Computed values

- a-Al2O3 with a surface OH coverage of 7.2 per nm², reaction O-H* + AlMe2(OiPr) → O-AlMe(OiPr)* + CH4 (AlMe2(OiPr) = isopropoxodimethylaluminium) at a full inhibitor layer of (dimethylamino)trimethylsilane (bound by SiMe3(NMe2) + H* → SiC3H9* + C2H7N; 2.7 per nm²), less one molecule per cell,, supercell area 1.11 nm², p_gas = 10 Pa: transition-state theory on ωB97M-V//r²SCAN+rVV10 (remark: not checked against measurements; one patch of a glass that a learned potential made; the slab has a lower form; with estimated vibrations) log10 of the net rate per site in s⁻¹ at 150 °C, for this reaction in the absence of competing ones 4.3, log10 of the net rate per site in s⁻¹ at 250 °C, for this reaction in the absence of competing ones 4.3, log10 of the net rate per site in s⁻¹ at 350 °C, for this reaction in the absence of competing ones 4.3
- the reaction SiH2OH* → SiH2* + OH* on Ru(10-11): RPBE//rev-vdW-DF2 (remark: the barrier may be far too high, as the path may not begin at the reactant's lowest pose; no saddle, as the path falls straight to the products) forward barrier on the proposed reaction coordinate, measured from the adsorbed reactant 1.14 eV
- CF3 on the (111) surface of rhodium precovered with 6.0 oxygen atoms per nm², surface cell area 1.01 nm²: rev-vdW-DF2 net charge of the adsorbed species by Bader analysis -0.23 e, adsorption-induced work function change 0.30 eV, top harmonic vibrational frequency of the adsorbed species 1006 1/cm
- interstitial H near the interface of SiO2 on Si(001) under 1.5% biaxial tension, 5.5 Å into the amorphous SiO2 from interface 1, bonded to 1 O at charge +1, bonded to 1 Si at charge -1: HSE06 (remark: one site in one model; one charge is only metastable; this method missed its lab check; includes rebonding) offset ΔQ of the potential energy minima in the configuration coordinate diagram, +1/0 4.7 amu^½ Å
- homogeneous gas reaction GeH4 + SiCl2 → GeH3SiHCl2 (bond insertion): transition-state theory with Eckart tunneling on PBE0-D3(BJ)//ωB97X-D3(BJ) (remark: the same calculation in ωB97M-V missed its lab check on rates; may be far slower at low pressure) base-10 logarithm of the limiting high-pressure rate constant k_∞ in cm³ molecule⁻¹ s⁻¹ at 100 °C -22.1, base-10 logarithm of the limiting high-pressure rate constant k_∞ in cm³ molecule⁻¹ s⁻¹ at 200 °C -20.2, base-10 logarithm of the limiting high-pressure rate constant k_∞ in cm³ molecule⁻¹ s⁻¹ at 300 °C -18.8, base-10 logarithm of the limiting high-pressure rate constant k_∞ in cm³ molecule⁻¹ s⁻¹ at 400 °C -17.9
- L12 Al3Li, after r2SCAN structural relaxation: LAK + Boltzmann transport with a constant relaxation time (remark: the same calculation in r2SCAN missed its lab check on Hall coefficients for a constant mean free path; the mean Hall coefficient's sign depends on the scattering that is assumed) ordinary Hall coefficient for ω_cτ ≪ 1 at 295 K (R_H < 0 for electrons) 0.246 ×10⁻¹⁰ m³/C
- Ti(cyclo[CCHCHCHCH])Cl3 adsorbed on Si-terminated C54-TiSi2(111): rev-vdW-DF2 minimum adsorbate–surface C–Si distance 1.88 angstrom, minimum adsorbate–surface Cl–Ti distance 2.80 angstrom, maximum Ti–C bond distance in the adsorbate 2.38 angstrom, longest carbon-carbon bond length in the adsorbate 1.44 angstrom, maximum Ti–Cl bond distance in the adsorbate 2.32 angstrom
- bare (110)-oriented tungsten surface, ordered monolayer of the phosphonic acid C4H11O3P (R-PO(OH)2 → RPO3* + H2, R = butyl), packing density 4.04 molecules/nm², 2 per supercell: rev-vdW-DF2 (remark: not checked against measurements) reaction energy per molecule relative to the uncoated surface and gas-phase molecules (negative = favorable) -3.63 eV, ΔE_rxn per unit area (vs uncoated surface + gas, negative if exothermic) -14.7 eV/nm², bare-substrate work function 5.07 eV
- Sn-doped tetragonal HfO2 (P42/nmc) with 6.25% of the cation sites substituted, lattice-matched to the polar phase's (001) plane under -2% biaxial strain, own minimum-energy orientation, cation disorder from a single Hf30Sn2O64 SQS: r²SCAN+rVV10 (remark: the tetragonal cell is distorted, and is tetragonal only on average) mean Z* of Sn 4.38 e, mean Z* of Hf 5.18 e, mean Z* of O -2.57 e
- Bi-doped monoclinic HfO2 (P21/c) with Bi on 6.25% of cation sites and charge-compensating vacancies on 1.56% of O sites, zero stress, one Hf30Bi2O63 special quasirandom structure (SQS): r²SCAN+rVV10 lattice angle β 98.9 degrees, volume per cation 34.68 Å^3
- heavily beryllium-doped ZnO (P63mc, 2.78% of the zinc replaced, 1.2×10²¹ dopant atoms/cm³), neutral dopants on a regular lattice, r2SCAN cell of the dopant-free crystal, SOC off: r2SCAN (remark: not checked against measurements) doping-induced valence band edge shift (aligned at the host cores) -0.040 eV, valence-band-edge spectral weight after doping 93 %, Be-projected weight of the valence-band edge 0.0 %, energy shift of the bottom of the conduction band on doping, with the cores of the host atoms lined up 0.017 eV, unfolded spectral weight of the conduction band minimum 100 %, projection of the CBM state onto Be 0.8 %
- Ba-doped monoclinic Hf0.75Zr0.25O2 (P21/c) with Ba on 3.12% of cation sites and charge-compensating vacancies on 1.56% of O sites, zero stress, one Hf23Zr8BaO63 special quasirandom structure (SQS): PBEsol mean static dielectric constant at fixed strain 19.2, smallest principal static relative permittivity, strain-clamped 15.9, intermediate principal low-frequency dielectric constant at constant strain, ionic plus electronic 20.4, largest principal static ε_r at constant strain 21.4
- MgCl2(10-14), ligand transfer Cl* + HCOOH → HCOO* + HCl, which hands HCOO to a top Mg atom (originally bonded to 5 Cl), 1.56 nm² cell: HSE06-D3(BJ)//r²SCAN+rVV10 (remark: r2SCAN+rVV10 missed its lab check on barriers; a lower path may exist) E(TS) − E(adsorbed state) 0.83 eV, energy of the transition state relative to the isolated reactants -0.20 eV, reverse barrier from the adsorbed products 0.04 eV, largest cumulative energy rise from any state to a later one on the reaction and desorption pathway 1.10 eV
- low-density a-InGaZnO4 (ρ = 5.24 g/cm³), In atom (bonded to 5 O; to 4 O without the defect; 3.98 Å from the defect) at an O vacancy (charge 0; the missing O was bonded to 1 In and 2 Zn; nearest metals Zn at 1.6 Å, In at 1.8 Å, Zn at 2.1 Å, Zn at 3.8 Å and In at 4.0 Å): r2SCAN (remark: not checked against measurements; a learned potential made the glass; with the core hole its sign may differ) ΔE_B(In 1s, initial state) with respect to the pristine-film In average -0.24 eV, initial-state chemical shift of the In 1s XPS binding energy from the same atom's defect-free value -0.23 eV
- elementary reaction *Al(Me-amd)(C2H5)2 → *Al(Me-amd)(C2H5) + *C2H5 on NiAl(110) (Al/Ni termination), Me-amd: N,N'-dimethylacetamidinate: harmonic transition-state theory on optB88-vdW//rev-vdW-DF2 (remark: the same calculation in rev-vdW-DF2 missed its lab check on barriers) log₁₀ of the forward rate constant k_f (s⁻¹) at 200 °C 10.8, log₁₀ of the forward rate constant k_f (s⁻¹) at 300 °C 11.2, log₁₀ of the forward rate constant k_f (s⁻¹) at 400 °C 11.6, log10(k_rev/s⁻¹) at 300 °C, per site at unit coverages 8.8, log10 of the reactive sticking coefficient at 300 °C 0.0
- a-In–Ga–Zn–O with cation ratio In:Ga:Zn = 4:2:3, O atom (bonded to 1 In, 1 Ga and 1 Zn at 1.84 to 2.09 Å), no defects, quench #2: r2SCAN (remark: such values missed their lab check; a learned potential made the glass) ¹⁷O quadrupole coupling C_Q (eQV_zz/h) 5.39 MHz, asymmetry parameter η of the electric field gradient tensor 0.26
- gas-phase dissociative ionization e⁻ + Mo(NtBu)2Me2 → Mo(NtBu)2Me + CH3⁺ + 2 e⁻: B2GP-PLYP-D3(BJ)//ωB97X-D3(BJ) (remark: not checked against measurements) E_th (thermochemical, 0 K) 12.84 eV
- diamond-cubic germanium, substitutional phosphorus atom (PGe), μ_i = μ_i(pure element) for every species: HSE06 (remark: an unsure finite-size correction; not checked against measurements) ΔH_f (E_F = E_VBM + E_g/2) 0.43 eV, favored charge state for the Fermi level at the gap center 1 e, E_f(q = +1, E_F = E_VBM) 0.05 eV
- breaking of the silicon–oxygen bond of SiF3–OB(OH)2, a molecular model of borosilicate glass, by HF together with the H3O⁺ ion in water, microsolvated by 3 additional H2O, c(preassociated etchant) = 1 mol/L, competing associative path, not the lowest path found: ωB97M-V/C-PCM//B3LYP-D4 (remark: this method missed its lab check) Gibbs free energy of activation ΔG‡ at 25 °C for the greatest climb from the reactants or any previously reached minimum 68.1 kJ mol⁻¹
- β-gallia, magnesium substitutional on gallium (MgGa), direction-averaged, octahedral Ga position, defect charge -1, carrier scattering of phonons omitted: PBEsol (partly with r²SCAN force constants) + T-matrix and Boltzmann transport (remark: the same calculation in r2SCAN missed its lab check on dopants that give free carriers; the defect's scattering is probably a little low) defect concentration for a 10% reduction in lattice thermal conductivity at 300 K 2.7e+20 cm^-3
- gas-phase ligand-exchange reaction MoO2I2 + SiH(CH3)3 → MoH(O)2I + SiI(CH3)3: ωB97X-D3(BJ) change in entropy from reactants to products at 298 K and 1 bar 9.8 J/(mol K), ΔZPE_rxn -1.9 kJ mol⁻¹
- zinc-blende gallium(III) arsenide [F-43m, no. 216], tungsten substitutional on gallium (WGa): r²SCAN with HSE06 band edges zero-phonon line for hole capture in charge state 0 0.89 eV, relaxation energy E_rel (hole capture, initial charge 0) 0.09 eV, emission linewidth at 300 K for hole capture by the 0 charge state 0.16 eV
- SiCl/Mo(110): rev-vdW-DF2 (remark: this method missed its lab check; some starts fell apart, so it may be short-lived) formation energy referenced to gas-phase SiH4, HCl and H2 -2.44 eV
- B2 LuIr [Pm-3m], r2SCAN structure: LAK ρλ at constant λ 22.3 ×10⁻¹⁶ Ω m²
- a-In-Ga-O (cation ratio In:Ga = 3:1), O atom (bonded to 4 In; 3.04 Å from the defect) at an O vacancy holding one H (charge -1; as H on metal; the missing O was bonded to 4 In; nearest metals Ga at 1.6 Å, In at 2.2 Å, In at 2.3 Å, In at 2.6 Å and In at 3.7 Å): LAK on r²SCAN geometries (remark: such values missed their lab check; a learned potential made the glass; it may ionize in a larger cell; metals trap two of the electrons, and in HSE06 such forms are almost never as stable as charge +1) ¹⁷O quadrupole coupling C_Q (eQV_zz/h) 1.58 MHz
- Sb–Sb pair (neutral atoms, isolated), state: lowest found, energy reference: free atoms: scalar-relativistic LDA (remark: not checked against measurements) V(r = 2.4 Å) -4.191 eV
- monoclinic hafnium dioxide [P2_1/c, no. 14], iron interstitial (Fe_i), charge +1, spin 3/2, about Ci symmetry, nucleus: Hf with 7 O at 2.03 to 2.26 Å, 4.68 Å from the atom with the most spin, mean of 2 alike: HSE06 (remark: hardly checked against measurements for such a metal; the isotropic part lacks core polarization) ¹⁷⁷Hf HFC principal value A_ii (lowest in magnitude) 0.58 MHz, intermediate-magnitude principal value of the ¹⁷⁷Hf hyperfine tensor 0.60 MHz, largest-magnitude principal value of the ¹⁷⁷Hf hyperfine tensor 0.96 MHz
- gas-phase ligand exchange RhCp(CO)2 + AlH3 → RhH(CO)2 + AlH2Cp: transition-state theory with Eckart tunneling on ωB97M-V//ωB97X-D3(BJ) (remark: not checked against measurements; in ωB97M-V at 300 °C it's limited by the products' separation, so only an upper bound; part of the path wasn't followed, so the barrier may be higher; overstated, as the saddle lies below the reactants) base-10 logarithm of the limiting high-pressure rate constant k_∞ in cm³ molecule⁻¹ s⁻¹ at 100 °C -19.5, base-10 logarithm of the limiting high-pressure rate constant k_∞ in cm³ molecule⁻¹ s⁻¹ at 200 °C -16.9, base-10 logarithm of the limiting high-pressure rate constant k_∞ in cm³ molecule⁻¹ s⁻¹ at 300 °C -15.2, base-10 logarithm of the limiting high-pressure rate constant k_∞ in cm³ molecule⁻¹ s⁻¹ at 400 °C -14.4
- gas-phase dissociative ionization e⁻ + Hf(NMe2)(OMe) → Hf(NMe2) + OCH3⁺ (rearranged) + 2 e⁻: ωB97M-V//ωB97X-D3(BJ) (remark: not checked against measurements) E_th (thermochemical, 0 K) 12.26 eV
- gaseous Ni(NH2)2, name: diamidonickel: ωB97M-V//ωB97X-D3(BJ) (remark: not checked against measurements; a structure keeps a stray imaginary mode) adiabatic electron affinity 1.23 eV, anion vertical electron detachment energy (VEDE) 1.20 eV
- ordered Ga0.125Al0.875N [Cm, no. 8], tantalum interstitial (Ta_i), atomically ordered alloy: DD-RSH-CAM (remark: a lower state may be missing; spin-orbit coupling matters here, and is left out; less sure for a partly filled d or f shell; an unsure finite-size correction; this method missed its lab check) (+3/+5) CTL below the CBM 4.06 eV
- the transition state of the gas-phase reaction HfCpCl3 + Si(OH)2(OSiH3)2 → Hf(OSi(OH)(OSiH3)2)CpCl2 + HCl, singlet path; second reactant: a molecular model of a geminal silanol; surface modeled: silica: ωB97X-D3(BJ) length of the breaking Hf–Cl bond 2.83 angstrom, Mayer bond order of the breaking Hf–Cl bond 0.43, length of the breaking H–O bond 1.46 angstrom, Mayer bond order of the breaking H–O bond 0.16, Hf-O distance (forming bond) 2.04 angstrom, BO_Mayer(Hf–O) of the forming bond 0.73